* Rh(100) surface carrying 10.5 adsorbed fluorine atoms per nm², with no termination before adsorption, reaction HF(g) → F(surface) + 1/2 H2(g), 1.15 nm² supercell: rev-vdW-DF2//r2SCAN+rVV10 (remark: r2SCAN+rVV10 missed its lab check) mean reaction energy (from zero up to this coverage) 0.07 eV
* aqueous cleavage of the Si-O bond of Si(CH3)2-O in the ring Si(CH3)2O(SiH2O) (a cluster model of a low-k organosilicate) by HF with H3O⁺, 3 extra explicit H2O, [preassociated etchant] = 1 M, associative mechanism: r2SCAN-D4/SMD//B3LYP-D4 (remark: this method missed its lab check) Gibbs energy barrier at 25 °C (largest rise from the reactants or any minimum reached first) 37.9 kJ/mol, log10 of the Eyring rate per bond in s⁻¹ (25 °C, 1 mol/L of preassociated etchant) 6.2
* clean copper (100) surface, ordered monolayer of the sulfonic acid C4H10O3S (R-SO3H → RSO3* + ½ H2, R = butyl), molecules packed at 3.94 per nm², 1 to a cell: rev-vdW-DF2 (remark: this kind of calculation missed its lab check; such tilts were far too large) tilt of the tails from the surface normal 48 degrees
* single gold adatom on iridium (111) subjected to 1.5% in-plane biaxial compression: r2SCAN+rVV10 (remark: not checked against measurements) hopping diffusion barrier in the easiest direction 0.160 eV